Simulation summary

compound, case, functional, length of the new Si-Si bond in the product [Å]
Si(100) (2×1) reconstructed surface with every dimer atom capped by one H, "reaction Si-H* + Si3H8 → Si-SiH2(SiH3)* + SiH4, simulation cell cross-section 1.18 nm²", r2SCAN+rVV10, 2.34